Calculated properties

acidic Ga–As hydrolysis (cluster: Ga(OH)2(H2O)-AsH2, model for: GaAs, etchant: aq. H3O⁺) (no further explicit waters, etchant at 1 mol/L, hydrolysis) was studied in DLPNO-CCSD(T)/CBS//B3LYP-D4 plus ωB97M-V/SMD solvation (remark: this method missed its lab check; includes the metal's uptake of water; the metal may hold too few waters; with so few waters the separated reactants lie too high, so the etchant seems too reactive), where its ΔG_RC relative to isolated reactants (T = 25 °C) equals -61.5 kJ/mol, its Gibbs energy at 25 °C of the hydrogen-transfer transition state TS1 with respect to the infinitely separated reactants equals 23.2 kJ/mol, its free energy of the intermediate with respect to the isolated reactants at 25 °C (bond unbroken, no new group on the metal center except water) equals -29.1 kJ/mol, its ΔG(isolated reactants → transition state 2) for cleavage of the Ga–As bond at 25 °C equals -26.5 kJ/mol and its ΔG_PC relative to isolated reactants (T = 25 °C) equals -29.0 kJ/mol.